Task: estimate the DFT-HSE06 result for GeO2 (space group Imma).
Answer: total magnetic moment per atom 0.0 μ_B/atom

Task: estimate the DFT-r2SCAN result for CsCaFe4As4 (space group P4/mmm).
Answer: site magnetic moment (max.) 2.86 μB, magnetisation μ<sub>0M</sub> 0.00 T, absolute DOS spin polarization at E<sub>F</sub> 0.0 % and magnetic energy difference ΔE = E<sub>other</sub> − E<sub>FM</sub> (lowest-energy other order) -163 meV per magnetic atom

Task: estimate the r2SCAN+rVV10 result for Li<sub>3</sub>GaO<sub>3</sub> (space group Pm-3m).
Answer: total magnetic moment per atom 0.0 μ_B/atom

Task: estimate the r2SCAN+rVV10 result for Cu<sub>2</sub>ZnTe<sub>3</sub> (space group Imm2).
Answer: bulk modulus K 60 GPa

Q: What does DFT-r2SCAN give for NaLi<sub>2</sub>AlF<sub>6</sub> (space group R3)?
A: The calculated energy gap is 8.8 eV.

Q: What does DFT-r2SCAN give for TiPd<sub>2</sub> (space group I4/mmm)?
A: The D<sub>calc</sub> is 9.48 g/cc, the energy relative to the most stable decomposition products is -11 meV atom⁻¹, the cohesive energy is 4.94 eV/atom and the N(E<sub>F</sub>) is 0.65 per eV per atom.

Q: What does DFT-r2SCAN give for K<sub>3</sub>LiIrO<sub>4</sub> (space group C2/c)?
A: The site magnetic moment (max.) is 1.18 μB, the magnetisation μ<sub>0M</sub> is 0.00 T and the magnetic energy difference ΔE = E<sub>other</sub> − E<sub>FM</sub> (lowest-energy other order) is -5 meV per magnetic atom.

Q: What does DFT-r2SCAN give for ordered Ba<sub>0.5</sub>Ca<sub>0.5</sub>SiO<sub>3</sub> (space group P4/mmm)?
A: The bulk modulus K is 219 GPa.

Q: What does DFT-PBE give for CsFeSe<sub>2</sub> (space group Immm)?
A: The V/N is 33 Å3/atom.

Task: estimate the DFT-r2SCAN result for BaV2F6 (space group P63/mcm).
Answer: D<sub>calc</sub> 4.05 g/cc, energy relative to the most stable decomposition products 28 meV atom⁻¹ and cohesive energy 5.26 eV/atom

Q: What does DFT-r2SCAN give for EuRhPd (space group P4<sub>1</sub>22)?
A: The D<sub>calc</sub> is 10.65 g/cc, the energy relative to the most stable decomposition products is 8 meV atom⁻¹, the cohesive energy is 4.53 eV/atom and the N(E<sub>F</sub>) is 1.18 per eV per atom.

Q: What does DFT-r2SCAN give for Na<sub>4</sub>CaP<sub>2</sub> (space group R-3m)?
A: The E<sub>f</sub> is -0.6 eV/atom.

Task: estimate the DFT-r2SCAN result for Mn<sub>6</sub>Au<sub>2</sub>Sn (space group P4/mmm).
Answer: V/N 16 Å3/atom

Task: estimate the r2SCAN+U+rVV10 result for manganese monochloride (space group P-3m1).
Answer: site magnetic moment (max.) 4.41 μB, magnetisation μ<sub>0M</sub> 0.00 T and magnetic energy difference ΔE = E<sub>other</sub> − E<sub>FM</sub> (lowest-energy other order) -181.5 meV per magnetic atom

Q: What does DFT-r2SCAN give for Ba<sub>2</sub>Bi<sub>4</sub>O<sub>9</sub> (space group Cm)?
A: The V/N is 18 Å3/atom.

Q: What does DFT-r2SCAN give for ZrFeRh<sub>2</sub> (space group Fm-3m)?
A: The D<sub>calc</sub> is 9.50 g/cc, the cohesive energy is 5.81 eV/atom and the N(E<sub>F</sub>) is 1.012 per eV per atom.